Task: estimate the DFT (r2SCAN) result for the neutral Ga vacancy (V_Ga) (site 4 of 4) in ordered Na0.5Li0.5Ga4 (#12) (supercell of 30 atoms).
Answer: average nearest-neighbor outward relaxation at the defect site -0.104 angstrom and maximum atomic displacement in the host lattice 0.205 angstrom

Q: What does rev-vdW-DF2 give for a 2D sheet of ordered SnSe0.5Te0.5 (#12) (2 monolayers)?
A: The conduction-band effective mass is 0.12 m_0.